Calculated properties

- gallium mononitride (GaN), vacancy–Be defect pair (VGa–BeGa), ground-state configuration along the migration path: HSE06 (remark: the pair may not be bound; a rival form or path lies close; not checked against measurements) lowest eigenvalue of the elastic dipole tensor in charge state -4, with the Fermi level at the VBM (positive for lattice expansion) -3.1 eV, middle of the three eigenvalues of the elastic dipole P, charge state q = -4, Fermi level pinned at the VBM, P > 0 for expansion -2.4 eV, highest principal component of the elastic dipole tensor, P$_{max}$ (charge state -4, Fermi level at the valence band maximum, positive for expansion of the host) 4.2 eV
- monoclinic hafnium(IV) oxide, F–Al defect pair (FO–AlHf), ground-state configuration in each charge state: HSE06 (remark: not checked against measurements) P$_{min}$ (q = 0), lowest principal value of the elastic dipole tensor P$_{ij}$ (P > 0 for expansion) -10.5 eV, median of the three elastic dipole tensor eigenvalues for the defect with charge 0 (positive when the crystal tends to expand) -5.0 eV, largest eigenvalue of the defect force-dipole tensor at charge 0 (positive when the defect expands the lattice) 0.6 eV
- diamond (carbon), C–C defect pair (C$_{\mathrm{i}}$–C$_{\mathrm{i}}$), ground-state configuration in each charge state: DD-r2SCAN P$_{min}$ (q = 0), lowest principal value of the elastic dipole tensor P$_{ij}$ (P > 0 for expansion) 24.1 eV, median of the three elastic dipole tensor eigenvalues for the defect with charge 0 (positive when the crystal tends to expand) 58.2 eV, largest eigenvalue of the defect force-dipole tensor at charge 0 (positive when the defect expands the lattice) 86.2 eV
- monoclinic zirconium(IV) oxide (space group #14), H–vacancy defect pair (H$_{\mathrm{i}}$–V$_{\mathrm{O}}$), ground-state configuration in each charge state: DD-r2SCAN (remark: not checked against measurements) lowest eigenvalue of the elastic dipole tensor in charge state -1, with the Fermi level at the VBM (positive for lattice expansion) -4.1 eV, middle of the three eigenvalues of the elastic dipole P, charge state q = -1, Fermi level pinned at the VBM, P > 0 for expansion -0.4 eV, highest principal component of the elastic dipole tensor, P$_{max}$ (charge state -1, Fermi level at the valence band maximum, positive for expansion of the host) 8.2 eV
- 4H-SiC (space group P63mc), B on C's site next to F on C's site, in its lowest form at each charge: HSE06 (remark: not checked against measurements) lowest eigenvalue of the elastic dipole tensor in charge state +2, with the Fermi level at the VBM (positive for lattice expansion) 4.0 eV, middle of the three eigenvalues of the elastic dipole P, charge state q = +2, Fermi level pinned at the VBM, P > 0 for expansion 17.1 eV, highest principal component of the elastic dipole tensor, P$_{max}$ (charge state +2, Fermi level at the valence band maximum, positive for expansion of the host) 18.9 eV
- indium gallium zinc oxide (InGaZnO$_{4}$) (space group #10), Fe interstitial (Fe$_{\mathrm{i}}$), ordered cations, minimum-energy point on the diffusion path: HSE06 (remark: a rival form or path lies close; the supercell may bias an open shell's anisotropy; not checked against measurements) lowest eigenvalue of the elastic dipole tensor in charge state +2, with the Fermi level at the VBM (positive for lattice expansion) 10.8 eV, middle of the three eigenvalues of the elastic dipole P, charge state q = +2, Fermi level pinned at the VBM, P > 0 for expansion 14.6 eV, highest principal component of the elastic dipole tensor, P$_{max}$ (charge state +2, Fermi level at the valence band maximum, positive for expansion of the host) 33.5 eV
- MgO (space group Fm-3m), Ni on Mg's site next to a vacancy of Mg, in the lowest form on its migration path: PBEsol (remark: a rival form or path lies close; the supercell may bias an open shell's anisotropy; not checked against measurements) lowest eigenvalue of the elastic dipole tensor in charge state -2, with the Fermi level at the VBM (positive for lattice expansion) 2.2 eV, middle of the three eigenvalues of the elastic dipole P, charge state q = -2, Fermi level pinned at the VBM, P > 0 for expansion 3.0 eV, highest principal component of the elastic dipole tensor, P$_{max}$ (charge state -2, Fermi level at the valence band maximum, positive for expansion of the host) 3.0 eV
- elemental silicon (Si), O–N defect pair (O$_{\mathrm{i}}$–N$_{\mathrm{Si}}$), ground-state configuration in each charge state: r2SCAN P$_{min}$ (q = 0), lowest principal value of the elastic dipole tensor P$_{ij}$ (P > 0 for expansion) -14.8 eV, median of the three elastic dipole tensor eigenvalues for the defect with charge 0 (positive when the crystal tends to expand) -5.1 eV, largest eigenvalue of the defect force-dipole tensor at charge 0 (positive when the defect expands the lattice) 6.9 eV
- bixbyite diindium trioxide, vacancy–Ti defect pair (VIn–TiIn), ground-state configuration in each charge state: HSE06 (remark: not checked against measurements) lowest eigenvalue of the elastic dipole tensor in charge state -2, with the Fermi level at the VBM (positive for lattice expansion) -5.1 eV, middle of the three eigenvalues of the elastic dipole P, charge state q = -2, Fermi level pinned at the VBM, P > 0 for expansion -1.1 eV, highest principal component of the elastic dipole tensor, P$_{max}$ (charge state -2, Fermi level at the valence band maximum, positive for expansion of the host) 2.2 eV
- nickel disilicide (NiSi$_{2}$) (space group #225), O interstitial (O$_{\mathrm{i}}$), ground-state configuration along the migration path: r2SCAN (remark: not checked against measurements) lowest principal elastic dipole moment (positive sign: defect expands the lattice) 3.2 eV, intermediate eigenvalue of the elastic dipole tensor (positive for lattice expansion) 9.2 eV, maximum eigenvalue of the elastic dipole tensor P$_{ij}$ (positive = expansive) 23.0 eV
- θ-aluminum(III) oxide (space group #12), vacancy–N defect pair (VO–NO), ground-state configuration along the migration path: HSE06 (remark: a rival form or path lies close; not checked against measurements) lowest eigenvalue of the elastic dipole tensor in charge state +1, with the Fermi level at the VBM (positive for lattice expansion) 1.0 eV, middle of the three eigenvalues of the elastic dipole P, charge state q = +1, Fermi level pinned at the VBM, P > 0 for expansion 3.6 eV, highest principal component of the elastic dipole tensor, P$_{max}$ (charge state +1, Fermi level at the valence band maximum, positive for expansion of the host) 9.2 eV
- β-trisilicon tetranitride, H–Al defect pair (H$_{\mathrm{i}}$–Al$_{\mathrm{Si}}$), ground-state configuration in each charge state: DD-r2SCAN (remark: not checked against measurements) P$_{min}$ (q = 0), lowest principal value of the elastic dipole tensor P$_{ij}$ (P > 0 for expansion) 8.1 eV, median of the three elastic dipole tensor eigenvalues for the defect with charge 0 (positive when the crystal tends to expand) 11.0 eV, largest eigenvalue of the defect force-dipole tensor at charge 0 (positive when the defect expands the lattice) 11.2 eV
- aluminium nitride (AlN), Ta substitutional on Al (TaAl), ground-state configuration in each charge state: r2SCAN (remark: not checked against measurements) P$_{min}$ (q = 0), lowest principal value of the elastic dipole tensor P$_{ij}$ (P > 0 for expansion) 3.8 eV, median of the three elastic dipole tensor eigenvalues for the defect with charge 0 (positive when the crystal tends to expand) 12.7 eV, largest eigenvalue of the defect force-dipole tensor at charge 0 (positive when the defect expands the lattice) 12.7 eV
- cubic boron nitride, vacancy–C defect pair (VN–CN), ground-state configuration in each charge state: HSE06 (remark: not checked against measurements) lowest eigenvalue of the elastic dipole tensor in charge state +2, with the Fermi level at the VBM (positive for lattice expansion) 10.6 eV, middle of the three eigenvalues of the elastic dipole P, charge state q = +2, Fermi level pinned at the VBM, P > 0 for expansion 16.1 eV, highest principal component of the elastic dipole tensor, P$_{max}$ (charge state +2, Fermi level at the valence band maximum, positive for expansion of the host) 19.3 eV
- rutile germanium(IV) oxide (space group #136), N interstitial (N$_{\mathrm{i}}$), ground-state configuration along the migration path: HSE06 (remark: not checked against measurements) lowest eigenvalue of the elastic dipole tensor in charge state +1, with the Fermi level at the VBM (positive for lattice expansion) 2.9 eV, middle of the three eigenvalues of the elastic dipole P, charge state q = +1, Fermi level pinned at the VBM, P > 0 for expansion 21.3 eV, highest principal component of the elastic dipole tensor, P$_{max}$ (charge state +1, Fermi level at the valence band maximum, positive for expansion of the host) 35.3 eV
- bixbyite yttrium sesquioxide, Zn substitutional on Y (ZnY), ground-state configuration in each charge state: HSE06 (remark: not checked against measurements) lowest eigenvalue of the elastic dipole tensor in charge state -1, with the Fermi level at the VBM (positive for lattice expansion) -6.1 eV, middle of the three eigenvalues of the elastic dipole P, charge state q = -1, Fermi level pinned at the VBM, P > 0 for expansion -6.1 eV, highest principal component of the elastic dipole tensor, P$_{max}$ (charge state -1, Fermi level at the valence band maximum, positive for expansion of the host) -1.9 eV
- ordered Hf$_{0.5}$Zr$_{0.5}$O$_{2}$ (space group #7), Ag interstitial (Ag$_{\mathrm{i}}$), ordered phase of the alloy, lowest-energy point on the hopping path: HSE06 (remark: a rival form or path lies close; the supercell may bias an open shell's anisotropy; not checked against measurements) lowest eigenvalue of the elastic dipole tensor in charge state +2, with the Fermi level at the VBM (positive for lattice expansion) 19.9 eV, middle of the three eigenvalues of the elastic dipole P, charge state q = +2, Fermi level pinned at the VBM, P > 0 for expansion 22.5 eV, highest principal component of the elastic dipole tensor, P$_{max}$ (charge state +2, Fermi level at the valence band maximum, positive for expansion of the host) 33.3 eV
- Ta (space group Im-3m), interstitial F, in the lowest form on its migration path: PBEsol (remark: this method missed its lab check) lowest principal elastic dipole moment (positive sign: defect expands the lattice) 10.6 eV, intermediate eigenvalue of the elastic dipole tensor (positive for lattice expansion) 10.6 eV, maximum eigenvalue of the elastic dipole tensor P$_{ij}$ (positive = expansive) 17.3 eV
- monoclinic gallium sesquioxide, Te substitutional on O (TeO), ground-state configuration in each charge state: r2SCAN (remark: not checked against measurements) P$_{min}$ (q = 0), lowest principal value of the elastic dipole tensor P$_{ij}$ (P > 0 for expansion) 24.2 eV, median of the three elastic dipole tensor eigenvalues for the defect with charge 0 (positive when the crystal tends to expand) 24.6 eV, largest eigenvalue of the defect force-dipole tensor at charge 0 (positive when the defect expands the lattice) 34.3 eV